Task: estimate the r2SCAN result for tetragonal KNi16Be12HgSe4 in P4/mmm (remark: the magnetic order is undecided).
Answer: magnetic moment per atom 0.1 μ_B/atom

Task: estimate the r2SCAN result for rhombohedral Y2TeSe2 in R-3m.
Answer: magnetic moment per atom 0.0 μ_B/atom